First-principles data

| Formula | Symmetry | Case | Theory | Remark | Formation energy [eV] |
|---|---|---|---|---|---|
| Pb6SnSSe6 | Cm, No. 8 | neutral Pb vacancy (site 4 of 6), 42-atom supercell, elemental reference states | r2SCAN+rVV10 | doubtful: it includes the strain energy of another functional's geometry | 2.06 |